DFT results

crystal, space group, method, reflectance (λ = 450 nm) [%], reflectance (λ = 550 nm) [%], reflectance (λ = 633 nm) [%], reflectance (λ = 650 nm) [%]
B12KSr, Fm-3m, r2SCAN, 27, 13, 6, 4
Co9V2Zn, P4/mmm, r2SCAN, 62, 66, 68, 68
GeMgZr, Pnma, r2SCAN, 48, 47, 48, 49
double perovskite Ba2NiO6Os, -, r²SCAN+U, 29, 22, 20, 19
NaTi2O4, Pnma, r²SCAN+U, 15, 12, 11, 11
Zr2VNi, P4/mmm, r2SCAN, 45, 55, 57, 57
Au2La3Zn, Cmmm, r2SCAN, 53, 65, 60, 59
Mg8Pd2Zn, C2/m, r2SCAN, 74, 78, 80, 80
Ga3Mg, Pmm2, r2SCAN, 89, 87, 88, 88
Fe3Co4Pt, P4/mmm, r2SCAN, 54, 57, 60, 61
AuIr2Ti3, P4/mmm, r2SCAN, 51, 55, 51, 52
AlNi6Si, P4/mmm, r2SCAN, 56, 61, 64, 65